First-principles data

Formula; Symmetry; Case; experimental value; Theory; Remark; Result
Ti2CoIn(110); #12; d_slab = 9.0 Å; -; DFT-HSE06; doubtful: it includes the strain energy of another functional's geometry; surface energy σ 1.7 J m⁻²
CaLa4Ag5(110); #123; d_slab = 7.8 Å; -; DFT-HSE06; -; electron work function 2.9 eV
BaLuCuS3; #63; -; -; DFT-r2SCAN; -; optical transition energy (median) 6.167 eV
strontium orthovanadate (Sr3V2O8); #166; Rb-for-Sr substitution (Rb_{Sr}) (6-fold site), sublattice concentration 1/12; -; optPBE-vdW; doubtful: it includes the strain energy of another functional's geometry; substitution energy 5.2 eV
Ni6AlCu; #12; -; -; HISS; -; "density of states N(E) averaged over approximately EF ± 0.4 eV 0.211 states/eV per atom; degree of spin polarisation around EF -4.11 %; maximum site-projected spin moment 0.937 μ_B"
Ag5Cu4(010); #42; d_slab = 11.8 Å; -; DFT-r2SCAN; -; surface energy σ 1.1 J m⁻²
CaRhSb2(11-20); #160; d_slab = 6.4 Å; -; DFT-PBEsol; -; electron work function 3.8 eV
Ba3P2O8; R-3m; Sc substituting for Ba (6-fold site), 16.7% Sc; -; DFT-r2SCAN; -; total spin magnetic moment of the cell 1 μ_B
wolframite-type ScTaO4; P2/c; Al substituting for Ta, 1 in 4; -; WC; doubtful: it includes the strain energy of another functional's geometry; substitution energy 5.6 eV
SrBi2O4; C2/m; Ca substituting for Bi (site 2 of 2), 1 in 8; -; DFT (LDA); -; "total spin magnetic moment of the cell 1 μ_B; maximum site-projected spin moment 0.265 μ_B"
MgZn3Se3Te(11-20); #160; d_slab = 6.2 Å; -; DFT-PBEsol; -; CBM depth below vacuum 3.6 eV
BaOs4Sb12; Im-3; neutral Xe interstitial, 34-atom cell, from the pure elements; -; DFT-HSE06; doubtful: it includes the strain energy of another functional's geometry; formation enthalpy 7.4 eV
MnCo5Zn2(100); #139; d_slab = 4.0 Å; -; DFT-r2SCAN; -; electron work function 4.2 eV
Co2Al5; #194; Pb-for-Co substitution (Pb_{Co}) (12-fold site), sublattice concentration 1/8; -; OFR2; doubtful: it includes the strain energy of another functional's geometry; substitution energy 5.2 eV
Sn2HfSiO6; #146; isolated sheet, 1L nanosheet; -; DFT-r2SCAN; -; CBM depth below vacuum 1.7 eV
iron(II) fluoride (FeF2); #12; (110) facet, d_slab = 9.2 Å; -; WC; not the ground state; CBM depth below vacuum 4.4 eV
Na3LiH4Se4; #3; -; -; DFT-HSE06; -; atomic volume 24 Å³/atom
cadmium diarsenide (CdAs2); #92; (100) facet, d_slab = 8.4 Å; bulk CdAs2 (I4122): band gap = 1.0 eV (approximate value, crystalline); DFT-HSE06; -; calculated energy band gap 0.6 eV
CuCo2Te4; #141; -; -; r²SCAN+SOC; -; density of states N(E) averaged over approximately EF ± 0.4 eV 0.330 states/eV per atom
BaLaNO; #26; neutral native N interstitial (N_{i}), 32-atom supercell, referenced to the pure elements; -; DFT-HSE06; -; formation enthalpy 0.4 eV
CoAu8(100); #139; d_slab = 17.4 Å; -; EAM (force field); not the ground state; surface energy σ 1.2 J m⁻²
CaAgGa4; C2/m; (110) surface, 5.1 Å film; -; DFT-r2SCAN; -; surface energy σ 0.7 J m⁻²
K3NaP2O6F2; P-3m1; neutral K vacancy (6-fold site), 28-atom cell, from the pure elements; -; DFT-r2SCAN; -; formation enthalpy 5.6 eV
hafnium(IV) nitride (Hf3N4); #166; (11-20) facet, d_slab = 5.1 Å; -; r²SCAN+D3(BJ); -; CBM depth below vacuum 2.5 eV
Y4Rh3Pd; #123; neutral Pd vacancy (V_{Pd}), 32-atom supercell, referenced to the pure elements; -; DFT-PBEsol; -; formation enthalpy 1.7 eV
Cr2Pd2C(10-11); #166; d_slab = 4.8 Å; -; HSEsol; -; calculated energy band gap 0.0 eV
CdHgZnSe3(010); #8; d_slab = 6.3 Å; -; optB86b-vdW; -; ionization potential (IP) 5.6 eV
AuSnBi(110); #216; d_slab = 7.2 Å; -; r²SCAN+SOC; -; density of states N(E) averaged over approximately EF ± 0.2 eV 0.315 states/eV per atom
Ba3SSe2; #15; Sb-for-S substitution (Sb_{S}), sublattice concentration 1/6; -; DFT-HSE06; doubtful: two programs disagree under PBEsol; maximum site-projected spin moment 0.588 μ_B
HfZrRuRh; F-43m; -; -; DFT-HSE06; -; density of states N(E) averaged over approximately EF ± 0.4 eV 0.648 states/eV per atom
MgZnGa4O8; #12; neutral Ga vacancy (V_{Ga}) (6-fold site), cell size N_atoms = 28; -; DFT-PBEsol; -; "total spin magnetic moment of the cell 3 μ_B; maximum site-projected spin moment 0.416 μ_B"
K2VFCl4; P4/mmm; neutral V vacancy, 32-atom cell; -; DFT-r2SCAN; doubtful: the average over energy may be far from the value at the Fermi level itself, and can even change the other way; "density of states N(E) averaged over approximately EF ± 0.4 eV 0.380 states/eV per atom; degree of spin polarisation around EF 57.35 %"